At the DFT (r2SCAN) level, the GaAs(001)–YSi interface shows an interface energy of -0.96 J/m².